Fe2OSe [Cmmm], Cl_O center, 1 out of 8 by GGA-PBEsol => ΔE_sub 2.75 eV
Mg2Cd4S5Se [P3m1], Au_Mg center (next to 1 S and 3 Se), 1 out of 6 by LDA (remark: doubtful: it includes the strain energy of another functional's geometry) => ΔE_sub 4.23 eV
TiSiC2 [R3m], Sc_Ti center, (0001) biaxial strain ε_∥ = -1% (ordered-cell indexing), 1 of 16 sublattice sites by MACE-MPA-0 (machine-learned potential) => ΔE_sub 0.41 eV
ordered Ge0.8Si0.2 [R-3m], P_Si center, 1 out of 14 by PET-OMAD-S (machine-learned potential) => ΔE_sub 0.33 eV
B27 TiSi, In_Si center, 1 out of 16 by PET-OMAD-S (machine-learned potential) => ΔE_sub 2.31 eV
GaAl2Sb3 [Imm2], Se_Sb center (next to 2 Al and 2 Ga), 1 out of 15 by PBE+D3(BJ) (remark: doubtful: it includes the strain energy of another functional's geometry) => ΔE_sub -0.02 eV
Ba2AgO6I [Fm-3m], Cl substituting for I, 1 in 4 by SevenNet-l3i5 (machine-learned potential) => ΔE_sub 5.87 eV
pyrite-type MgTe2, As_Te center, 1 out of 16 by r²SCAN (remark: doubtful: it includes the strain energy of another functional's geometry) => ΔE_sub 1.33 eV
akimotoite (MgSiO3), Sn_Mg center, 1 out of 14 by r²SCAN => ΔE_sub 7.22 eV
Pb3ZrTi2O9 [Cm], Cl substituting for O (site 3 of 6), 1 in 18 by SevenNet-l3i5 (machine-learned potential) (remark: doubtful: it relaxed to a cell whose proportions differ from the given one's by over 8%) => ΔE_sub 2.10 eV
ordered Sn0.5Ge0.5S0.5Te0.5 [R3m], Sb_Te center, 1 out of 7 by GGA-PBEsol => ΔE_sub 0.86 eV
Sn2GeSi [P3m1], Al substituting for Ge (site 2 of 2), 1 in 8 by PET-OMAD-S (machine-learned potential) => ΔE_sub 0.40 eV
CuAlCr4S8 [I-4m2], Sb_S center (next to 3 Cr and 1 Cu), 1 out of 16 by SevenNet-0 (machine-learned potential) => ΔE_sub 2.29 eV
Rb4Pd3Ni3S8 [C2], Ga_Ni center (site 3 of 3), 1 out of 6 by MACE-MPA-0 (machine-learned potential) => ΔE_sub 0.32 eV
GeSb2Te4 [R-3m], Au_Ge center, 1 out of 4 by GGA-PBEsol (remark: doubtful) => ΔE_sub -0.17 eV
4H-SiC [P63mc], P_Si center (site 1 of 2), +1% biaxial strain in the (0001) plane, 1/16 doping by LDA (remark: doubtful: it includes the strain energy of another functional's geometry) => ΔE_sub 2.00 eV
TaMoS4 [P-6m2], V substituting for Mo, under +1% of biaxial strain in the (0001) plane, 1 in 4 by PET-OMat-S (machine-learned potential) (remark: doubtful: it includes the strain energy of another functional's geometry) => ΔE_sub -0.05 eV
LaRu2P2 [I4/mmm], Se_P center, 1 out of 10 by GGA-PBE (remark: doubtful: it includes the strain energy of another functional's geometry) => ΔE_sub 1.31 eV
ordered Sn0.2Si0.3Ge0.5 [Cm], Sb_Ge center (site 2 of 5), 1 out of 15 by BLYP (remark: doubtful: it includes the strain energy of another functional's geometry) => ΔE_sub 0.34 eV
rutile-type IrO2, N_O center, 1 out of 16 by GGA-PBE => ΔE_sub 1.81 eV
TiSn2SSe5 [P3m1], Cl substituting for Se (site 5 of 5), 1 in 20 by r2SCAN+rVV10 (remark: doubtful: it includes the strain energy of another functional's geometry) => ΔE_sub -0.68 eV
ZnSiAs2 [R3m], Sb substituting for Zn, 1 in 7 by GGA-PBE => ΔE_sub 1.77 eV
ZrSiTe [P4/nmm], Se substituting for Te, 1 in 16 by r2SCAN+rVV10 (remark: doubtful: it includes the strain energy of another functional's geometry) => ΔE_sub -0.85 eV
MgO [P42/mnm], Ga_Mg center, 1 out of 16 by GGA-PBEsol (remark: doubtful: it includes the strain energy of another functional's geometry) => ΔE_sub 2.44 eV
AgCu2Sn [P-6m2], Cd substituting for Sn, 1 in 8 by r²SCAN => ΔE_sub 0.19 eV
ordered In0.5Ga0.5S0.25Se0.75 [P3m1], Pd_In center (next to 1 Ga and 3 Se), 1 out of 8 by PBE+D3(BJ) (remark: doubtful) => ΔE_sub 1.76 eV
TaSiC2 [P3m1], Sb_Ta center (site 1 of 2), 1 out of 8 by MACE-MPA-0 (machine-learned potential) => ΔE_sub 2.78 eV
ordered Hf0.25Zr0.75O2 [Pmm2], F_O center (site 6 of 6), 1 out of 16 by SevenNet-l3i5 (machine-learned potential) => ΔE_sub 0.35 eV
GeSn3O8 [Immm], P substituting for O (site 3 of 3), 1 in 16 by PBE+D3 (remark: doubtful: it includes the strain energy of another functional's geometry) => ΔE_sub 5.52 eV
LaRu2Cd2B [P4/mmm], Ag_Ru center, 1 out of 8 by MACE-MPA-0 (machine-learned potential) => ΔE_sub -0.23 eV
MgZn3O4 [Pm-3m], N substituting for O (next to 2 Mg and 4 Zn), 1 in 16 by MACE-MPA-0 (machine-learned potential) => ΔE_sub 4.07 eV
TiPb2S6 [P-3m1], In substituting for Pb, 1 in 8 by PET-OMat-S+D3(BJ) (machine-learned potential) => ΔE_sub -0.70 eV